DFT results

formula	space group	system	functional	result
Pt₂GeP₂S	Pc, No. 7	(010)-oriented surface	r²SCAN	surface energy 1.16 J/m²
SrZnGaSi₅As₂	P-3m1, No. 164	-	r²SCAN	energy of formation -0.36 eV per atom
KSi2P3	C2/c	-	HSE	computed band gap 1.67 eV
orthorhombic zinc monoarsenide	-	-	r²SCAN	bulk modulus 73 GPa
chalcopyrite zinc germanium nitride	-	temperature: 300, bands: hse06, carriers: holes, doping: 19	strained cells' stresses (r2SCAN)	longitudinal modulus, as AMSET was given it 325 GPa
potassium thallium cadmium selenide (KTlCdSe₃)	Cc, No. 9	-	r2SCAN+rVV10	density 5.36 g/cm³; energy above competing phases 7 meV/atom; cohesive energy 2.89 eV/atom
bismuth platinum oxide (Bi₄Pt₄O₁₃)	F-43m, No. 216	(110)-oriented surface	r²SCAN	work function 4.85 eV
magnesium vanadium oxide (Mg₄VO₅)	R-3m, No. 166	temperature: 300	Boltzmann equation in PET-OMat, on a structure that the potential relaxed and DFT didn't	share of the lattice thermal conductivity that is tunnelling between modes at 300 K by the Boltzmann equation in a learned potential 3.23 %; share of the heat-carrying phonons' scattering that is by four-phonon collisions at 300 K by the Boltzmann equation in a learned potential 10.4 %; free path beyond which half of the heat is carried at 300 K by the Boltzmann equation in a learned potential 16.7 nm; lattice thermal conductivity along a at 300 K by the Boltzmann equation in a learned potential 22.29 W/(m K); lattice thermal conductivity along b at 300 K by the Boltzmann equation in a learned potential 22.29 W/(m K); lattice thermal conductivity along c at 300 K by the Boltzmann equation in a learned potential 15.23 W/(m K)